DFT results

LAK ΔSCF on r²SCAN geometries run on amorphous InGaZnO4 (cooled at 270 K/ps), Zn atom (with a share of the trapped electrons; neighbours O at 2.00, 2.01, 2.14 and 2.15 Å; nearest metal In at 2.72 Å; 5.16 Å from the defect) at an O vacancy holding one H (charge -1; as H on metal; the missing O was bonded to 2 In and 2 Ga; nearest metals Ga at 2.1 Å, In at 2.4 Å, Ga at 2.4 Å, In at 2.8 Å and In at 3.2 Å) (remark: not checked against measurements; a learned potential made the glass; it may ionize in a larger cell; metals trap two of the electrons, and in HSE06 such forms are almost never as stable as charge +1; includes a lasting rearrangement of the glass; without the cell's charged background, about 0.2 eV higher per unit of positive charge) finished: XPS chemical shift ΔEb of the Zn 2p level relative to its mean in the defect-free film = -0.38 eV
rev-vdW-DF2//r²SCAN+rVV10 run on DMAC on Si(111) with every top-layer Si atom capped by one H, not dissociated, surface concentration 0.87E14 cm-2 (remark: not checked against measurements) finished: adsorption energy relative to half a free dimethylaluminum chloride molecule, [AlMe2Cl]2 = 0.18 eV
PBEsol run on Al2Ti (Cmmm), with the a axis shorter than b (remark: not checked against measurements) finished: electron-phonon coupling strength λ = 0.190, λtr (∥ a) = 0.214, transport e-ph coupling strength in the b direction, λtr,b = 0.206, transport electron-phonon coupling constant λtr along c = 0.209, ωln (log-averaged phonon frequency) = 27.6 meV
r²SCAN+rVV10 run on a parallel bilayer of HfSe2 sliding from AbC AbC to AbC BcA stacking, sites lettered from the bottom, anions in capitals finished: lattice constant set equal to that of the freestanding monolayer = 3.748 Å
transition-state theory on optB88-vdW//r²SCAN+rVV10 run on bare Ru(0001), reaction WCl5 → WCl3* + Cl* + Cl* (in which further bonds part too), 1.01 nm² cell, gas at 10 Pa (remark: r2SCAN+rVV10 missed its lab check on sticking probabilities; other bonds change too) finished: log10 kr (reverse reaction, kr in s⁻¹) at 250 °C = 4.6
RPBE run on Ag (Fm-3m), Pt on Ag's site (remark: the same calculation in PBEsol missed its lab check) finished: V_rel = -4.6 Å3, biaxial strain coefficient of the formation energy, (111) plane, tensile strain positive = 24 meV/%, slope of defect formation energy vs. axial tensile strain, uniaxial stress in the [100] direction = 3 meV/%
PBEsol run on diamond-cubic Ge, zirconium at a substitutional site, neutral, Zr relaxed off-center (remark: from a small supercell, whose images affect the defect strongly) finished: distance r(Zr–Ge) to the 3 nearest Ge atoms adjacent to Zr or to its site before relaxation = 2.57 Å, distance r(Zr–Ge) to the 4th nearest Ge (counting atoms neighbouring Zr or its site before relaxation) = 2.92 Å, interatomic distance between Zr and the 5th through 7th closest of the germanium atoms adjacent to it or to its unrelaxed position = 3.16 Å
r2SCAN run on HfO₂:(Ta,N) in the polar Pca2₁ phase, 3.12% cation-site Ta and 1.56% anion-site N, zero stress, one Hf₃₁TaO₆₃N SQS supercell, best unconstrained minimum-energy path found for switching 32 f.u. (remark: not checked against measurements) finished: ΔEsw (switching barrier) = 64.4 meV per formula unit